{"compound": "CF4 on substrate-free monolayer h-BN", "system": "coverage 0.74 per nm², intact", "method": "r²SCAN+rVV10", "d_min(F_ads···B_surf), nonbonded [angstrom]": 3.15, "largest Δr(C–F) upon adsorption [angstrom]": -0.001}